r²SCAN gives Ca5Ni9P7 (P-6) a mass density of 4.85 g/cc, a signed distance to the hull of all other phases (positive above) of 75 meV atom⁻¹, an E_coh of 4.46 eV atom⁻¹ and a Fermi-level density of states of 0.60 per eV per atom. PET-MAD, by classical dynamics predicts that AsBaBiZn (I4/mmm) (temperature: 1200) has a mean αL (300–1200 K) from uMLIP molecular dynamics of 24.7 10⁻⁶/K.